Calculated properties

| Crystal | Space group | System | Functional | Remark | Result |
|---|---|---|---|---|---|
| diamond-cubic germanium | - | P_Ge–P_Ge pair, total magnetic moment 0 μB for q = +2 and 1 μB for q = +1 | DD-r2SCAN | the pair isn't bound at some charges; such values missed their lab check | lattice relaxation energy in charge state +2, starting from the relaxed structure of charge state +1 0.40 eV; Huang–Rhys factor in charge state +2, starting from the geometry of charge state +1 19; effective phonon energy ħΩ in charge state +2, along the +2/+1 configuration coordinate 21 meV; effective phonon energy ħΩ in charge state +1, along the +2/+1 configuration coordinate 16 meV |
| α-Al2O3 | R-3c | Mg on Al's site next to interstitial H, net spin 2 μB at charge +2 and 1 μB at charge +1 | HSE06 | it has rearranged away from the named sites; one charge is never the lowest (negative U); from an extrapolated curve; such values missed their lab check | lattice relaxation energy in charge state +2, starting from the relaxed structure of charge state +1 1.24 eV; Huang–Rhys factor in charge state +2, starting from the geometry of charge state +1 19 |
| 4H-SiC | P63mc | Cl on C's site next to interstitial H, on the quasi-cubic site of C, net spin 0 μB at charge +2 and 1 μB at charge +1 | HISS | such values missed their lab check | lattice relaxation energy in charge state +2, starting from the relaxed structure of charge state +1 0.80 eV; Huang–Rhys factor in charge state +2, starting from the geometry of charge state +1 15; effective phonon energy ħΩ in charge state +2, along the +2/+1 configuration coordinate 50 meV; lattice relaxation energy in charge state +1, starting from the relaxed structure of charge state +2 0.49 eV; Huang–Rhys factor in charge state +1, starting from the geometry of charge state +2 9.8; effective phonon energy ħΩ in charge state +1, along the +2/+1 configuration coordinate 45 meV |
| wurtzite AlN | P63mc | Hf on Al's site, net spin 1 μB at charge 0 and 2 μB at charge -1 | DD-r2SCAN | the spin is unsure; such values missed their lab check | lattice relaxation energy in charge state 0, starting from the relaxed structure of charge state -1 1.00 eV; Huang–Rhys factor in charge state 0, starting from the geometry of charge state -1 26; effective phonon energy ħΩ in charge state 0, along the 0/-1 configuration coordinate 33 meV; lattice relaxation energy in charge state -1, starting from the relaxed structure of charge state 0 0.86 eV; Huang–Rhys factor in charge state -1, starting from the geometry of charge state 0 22; effective phonon energy ħΩ in charge state -1, along the 0/-1 configuration coordinate 33 meV |
| m-hafnium dioxide | - | V_O–Si_Hf pair, 3-fold Hf-coordinated O site, mean distance 2.08 Å, total magnetic moment 0 μB for q = 0 and 1 μB for q = -1 | HSE06 | from an extrapolated curve; such values missed their lab check | lattice relaxation energy in charge state -1, starting from the relaxed structure of charge state 0 1.52 eV |
| trigonal Te | P3121 | C on Te's site | HSE06 | an unsure finite-size correction; a charge may not be stable; unreliable, as a larger cell changes the relaxation energy greatly; this method missed its lab check on levels | reorganisation energy λ for hole capture by a centre of charge -2 0.15 eV; mean phonon energy of the q → q + 1 hole-capture transition with q = -2 19 meV |
| zinc blende gallium(III) arsenide | F-43m | Ta_i defect, total magnetic moment 2 μB for q = +1 and 1 μB for q = 0 | HSE06 | such values missed their lab check | lattice relaxation energy in charge state +1, starting from the relaxed structure of charge state 0 0.21 eV; Huang–Rhys factor in charge state +1, starting from the geometry of charge state 0 18; effective phonon energy ħΩ in charge state +1, along the +1/0 configuration coordinate 11 meV; lattice relaxation energy in charge state 0, starting from the relaxed structure of charge state +1 0.19 eV; Huang–Rhys factor in charge state 0, starting from the geometry of charge state +1 15; effective phonon energy ħΩ in charge state 0, along the +1/0 configuration coordinate 12 meV |
| 3R-molybdenum(IV) sulfide | - | Cl_S defect, 3a site, CN = 3 (Mo), d_avg = 2.40 Å | HSE06 | unreliable, as a larger cell changes the relaxation energy greatly; this method missed its lab check on levels | reorganisation energy λ for hole capture by a centre of charge 0 0.19 eV |
| zinc blende indium(III) phosphide | F-43m | P_i defect, total magnetic moment 1 μB for q = 0 and 0 μB for q = -1 | r2SCAN | one charge would lose its carrier to a band; such values missed their lab check | lattice relaxation energy in charge state 0, starting from the relaxed structure of charge state -1 0.30 eV; Huang–Rhys factor in charge state 0, starting from the geometry of charge state -1 37; effective phonon energy ħΩ in charge state 0, along the 0/-1 configuration coordinate 7 meV; lattice relaxation energy in charge state -1, starting from the relaxed structure of charge state 0 0.29 eV; Huang–Rhys factor in charge state -1, starting from the geometry of charge state 0 24; effective phonon energy ħΩ in charge state -1, along the 0/-1 configuration coordinate 11 meV |
| HfZrO4 | Pc | Y on Zr's site next to interstitial H, net spin 0 μB at charge 0 and 1 μB at charge -1 | HSE06 | one charge is never the lowest (negative U); such values missed their lab check | lattice relaxation energy in charge state 0, starting from the relaxed structure of charge state -1 1.21 eV; Huang–Rhys factor in charge state 0, starting from the geometry of charge state -1 23; effective phonon energy ħΩ in charge state 0, along the 0/-1 configuration coordinate 46 meV; effective phonon energy ħΩ in charge state -1, along the 0/-1 configuration coordinate 43 meV |
| c-elemental silicon | - | O_i–F_i pair, total magnetic moment 0 μB for q = +1 and 1 μB for q = 0 | HSE06 | one charge is never the lowest (negative U); such values missed their lab check | lattice relaxation energy in charge state +1, starting from the relaxed structure of charge state 0 0.54 eV; Huang–Rhys factor in charge state +1, starting from the geometry of charge state 0 14; effective phonon energy ħΩ in charge state +1, along the +1/0 configuration coordinate 40 meV; effective phonon energy ħΩ in charge state 0, along the +1/0 configuration coordinate 20 meV; emission FWHM at 0 K for hole capture in charge state 0 0.20 eV |
| quartz (silicon dioxide) | P3221 | K_i–C_O pair, spin state with total moment 2 μB for defect charge +1 and 1 μB for defect charge 0, metastable form of the defect at charge 0 | r2SCAN | such values missed their lab check | lattice relaxation energy in charge state +1, starting from the relaxed structure of charge state 0 1.22 eV; Huang–Rhys factor in charge state +1, starting from the geometry of charge state 0 30; effective phonon energy ħΩ in charge state +1, along the +1/0 configuration coordinate 32 meV; lattice relaxation energy in charge state 0, starting from the relaxed structure of charge state +1 1.19 eV; Huang–Rhys factor in charge state 0, starting from the geometry of charge state +1 28; effective phonon energy ħΩ in charge state 0, along the +1/0 configuration coordinate 34 meV |
| cubic diamond (carbon) | - | B_i defect, spin state with total moment 0 μB for defect charge +1 and 1 μB for defect charge 0, metastable form of the defect at charge +1 | DD-r2SCAN | such values missed their lab check | lattice relaxation energy in charge state +1, starting from the relaxed structure of charge state 0 0.13 eV; Huang–Rhys factor in charge state +1, starting from the geometry of charge state 0 1.4; effective phonon energy ħΩ in charge state +1, along the +1/0 configuration coordinate 88 meV; lattice relaxation energy in charge state 0, starting from the relaxed structure of charge state +1 0.13 eV; Huang–Rhys factor in charge state 0, starting from the geometry of charge state +1 1.4; effective phonon energy ħΩ in charge state 0, along the +1/0 configuration coordinate 87 meV |
| cubic gallium(III) phosphide | - | Ta_Ga defect, total magnetic moment 0 μB for q = +2 and 1 μB for q = +1 | HSE06 | such values missed their lab check | lattice relaxation energy in charge state +2, starting from the relaxed structure of charge state +1 0.13 eV; Huang–Rhys factor in charge state +2, starting from the geometry of charge state +1 4.9; effective phonon energy ħΩ in charge state +2, along the +2/+1 configuration coordinate 25 meV; lattice relaxation energy in charge state +1, starting from the relaxed structure of charge state +2 0.14 eV; Huang–Rhys factor in charge state +1, starting from the geometry of charge state +2 4.8; effective phonon energy ħΩ in charge state +1, along the +2/+1 configuration coordinate 26 meV |
| rutile (titania) | - | Hg_Ti defect, spin state with total moment 0 μB for defect charge 0 and 1 μB for defect charge -1, metastable form of the defect at charge -1 | DD-r2SCAN | one charge is never the lowest (negative U); depends on the cell's size; such values missed their lab check | lattice relaxation energy in charge state 0, starting from the relaxed structure of charge state -1 0.84 eV; Huang–Rhys factor in charge state 0, starting from the geometry of charge state -1 15; effective phonon energy ħΩ in charge state 0, along the 0/-1 configuration coordinate 48 meV; effective phonon energy ħΩ in charge state -1, along the 0/-1 configuration coordinate 40 meV |
| β-Si3N4 | P63/m | Tc on Si's site, net spin 1 μB at charge +2 and 2 μB at charge +1 | r2SCAN | one charge would lose its carrier to a band; from an extrapolated curve; such values missed their lab check | lattice relaxation energy in charge state +2, starting from the relaxed structure of charge state +1 0.58 eV; Huang–Rhys factor in charge state +2, starting from the geometry of charge state +1 11 |